Computed values

Compound, Symmetry, Case, Functional, Remark, Result
an extra Ba atom in amorphous Si2N2O, -, "charge +2, mean over cells' lowest sites", r2SCAN, a learned potential made the glass, QB(Ba) 1.65 e; total magnetization 0.0 μ_B
zinc-blende GaP, F-43m, "Te on P's site next to a vacancy of P, charge +1, spin 1/2, about C1 symmetry, nucleus: Ga with 3 P at 2.37 to 2.38 Å, with the most spin", DD-PBE0 on HSE06 geometries, this charge is never the stable one, Voronoi atomic spin population ρ 0.366 electrons
"aqueous conversion of [Pb(C2H7O7P2)(H2O)4]⁺ (pentagonal pyramidal, singlet, ligand bound by 2 phosphoryl O, protonated at alcohol O and phosphoryl O ×3) to [Pb(C2H7O7P2)(H2O)2]⁺ (seesaw, singlet, ligand bound by 2 phosphoryl O, protonated at alcohol O and phosphoryl O ×3)", -, "balanced by liquid water; ligand, in any protonation state: 1-hydroxyethane-1,1-diphosphonate", ωB97M-V/SMD//B3LYP-D4 with 12 explicit outer waters and a learned potential's vibrations, not checked against measurements; unsure by about 10 kJ/mol, standard Gibbs free energy change at 25 °C 19.0 kJ mol⁻¹
α-quartz SiO2(0001) with 9.7 geminal silanols per nm², -, "ordered monolayer of the aminosilane C15H36N2Si (O-H* + R-SiMe2(NMe2) → O-SiMe2R* + HNMe2, R = 11-aminoundecyl), 1.95 molecules per nm², 2 per cell", rev-vdW-DF2, this kind of calculation missed its lab check; such changes were mostly too negative, "vacuum level shift ΔE_vac on coating, excluding band bending -0.86 eV"
rutile SnO2, P42/mnm, "Al on Sn's site next to Sb on Sn's site, charge +1, spin 1/2, about C1 symmetry, nucleus: Sn with 6 O at 2.03 to 2.22 Å, 2.22 Å from the atom with the most spin, the higher in isotropic coupling's size of 2 such", r2SCAN on HSE06 geometries, -, Voronoi atomic spin population ρ -0.007 electrons
wurtzite aluminum nitride, -, "Mg_Al-Sc_Al pair, charge state -1", r2SCAN, -, "Al Bader charge (one atom, 3.7 Å from the defect center) 2.39 e; Al Bader charge (one atom, 4.1 Å from the defect center) 2.40 e; N Bader charge (one atom, 4.3 Å from the defect center) -2.41 e; average net Bader charge of 2 aluminum atoms at a distance of 4.4 Å from the defect centre 2.40 e"
Mn replacing Si at the coincidence-lattice interface between Si-terminated CoSi₂(111) and N-terminated TaN(0001) in the WC structure, -, "A = 0.86 nm² per solute, coincidence lattice of 7:12 surface meshes, azimuthal rotation 10.9°, TaN strained by -2.2% and -2.2%", RPBE, "the same calculation in r2SCAN missed its lab check; an idealized interface, with no sites tried inside the TaN; a lower structure may exist; the clean interface may be only metastable; the conductor would break within itself first; the fracture surfaces are metastable", "solute-induced change in the work of separation per solute atom in the Rice-Wang model, solute on the TaN side after fracture (negative = embrittling) 0.16 eV"
cubic yttria, Ia3̄, "Si_Y, 6-fold O-coordinated Y site, mean distance 2.28 Å, total magnetic moment 0 μB for q = -1 and 1 μB for q = -2, metastable configuration for q = -1", HSE06, it has rearranged away from the named sites; the host also self-traps holes; such energies were too low in their lab check, "photon energy of vertical emission on hole capture at charge -2, if radiative 3.76 eV"
"initially bare amorphous Al2O3, after adsorbing 9.9 HBr per nm²", -, 1.11 nm² cell, r2SCAN+rVV10, "a rebuilt layer, which a real surface needn't reach; from a provisional projection; one patch of a glass that a learned potential made", "⟨ICOHP⟩ of Br–Al bonds, added Br bound to 1 Al -6.33 eV; ICOBI bond index of the Br–Al bonds, averaged over added Br with Al coordination number 1 0.86"
beta-Ga₂O₃ (010) (clean surface), -, "N atom (in NH2; bonded to 2 H, and to 2 Ga of the surface) of the adsorbed product of the step NH3 → NH2* + H* (NH3 dissociates at a bond to H), adsorption density 0.73 nm⁻²", PBEsol ΔSCF on r2SCAN+rVV10 geometries, "its lab check passed, but had no case like this; the surface is metastable, as it has a lower form; the product may have lower forms", "N 1s core-level binding energy (CLBE, from the surface's pre-adsorption vacuum level, aligned to one measured peak) 405.33 eV"
trigonal tungsten semicarbide, P3̄1m, "Li_W, Δμi ≤ 0 and vacancy E_f ≥ 0 as the only bounds on the rich limits, no limits from other compounds", RPBE on r2SCAN geometries, not checked against measurements, dissolution energy of Li from bulk Li (W-rich) -0.16 eV; dissolution energy of Li from bulk Li (C-rich) -0.21 eV
a Si vacancy near the interface of SiO2 on relaxed Si0.25Ge0.75(001), -, "8.0 Å into the Si0.25Ge0.75 from interface 1, at a site bonded to 3 Ge + 1 Si", HSE06, one site in one model, "total spin magnetization in charge state -1 1 μ_B; shortest Ge-Ge distance across the vacancy in charge state -1 3.27 Å; largest atomic Hirshfeld spin population, on Ge, charge state -1 0.30 μ_B"
wurtzite gallium(III) nitride, P6₃mc, "F_N-S_N pair, global-minimum configuration found for each charge state", DD-r2SCAN, not checked against measurements, "relaxation volume of the defect with charge +1, electron chemical potential at the VBM 18.1 Å³; relaxation volume at charge +1, Fermi level at the bottom of the conduction band 24.1 Å³; change in formation energy per unit tensile biaxial strain in the (001) plane for charge state +1 with the Fermi level at the valence band maximum -329 meV/%; dE_f/dε for uniaxial stress ∥ [100] (ε > 0 in tension, q = +1, EF = E_VBM, min. over orientations) -182 meV/%; upper limit over orientations of the formation energy vs. tensile strain slope, uniaxial stress along [100], charge +1, Fermi energy at the valence band edge -15 meV/%"
dissociation step *CCCHO → *HCO + *C2 on the (100) facet of Ir, -, -, harmonic transition-state theory on rev-vdW-DF2, this method missed its lab check on barriers, "log10 k_fwd (s⁻¹) at 200 °C 4.4; log10 k_fwd (s⁻¹) at 300 °C 5.9; log10 k_fwd (s⁻¹) at 400 °C 7.0; log₁₀(k_−1/s⁻¹), reverse step, per site with θ = 1 for each reacting adsorbate, T = 300 °C 6.4"
gaseous Os(C18H30)(cod) (C18H30 has SMILES CCc1c(CC)c(CC)c(CC)c(CC)c1CC), -, "derived from a hypothetical crystal (space group P1̄, 2 formula units per primitive cell) with the packing of the Ru analogue", rev-vdW-DF2, -, total dipole moment μ_tot 3.35 D; mean distance between bonded osmium and carbon atoms 2.220 Å
a-HfO₂ with OH coverage of 6.7 nm⁻², -, "Si atom (in SiH2; bonded to 2 H, and to 2 O of the surface) of reacted SiH2 (turned into H3OSi (with OH from the slab, on O)), adsorption density 0.84 nm⁻²", r2SCAN ΔSCF on r2SCAN+rVV10 geometries, "its lab check passed, but had no case like this; one small patch, and a learned potential made the glass; other products may be lower; less sure, as electrons probably drifted into a level that the hole pulls down", "Si 2p3/2 core-level binding energy (CLBE, from the surface's pre-adsorption vacuum level, aligned to one measured peak) 105.95 eV"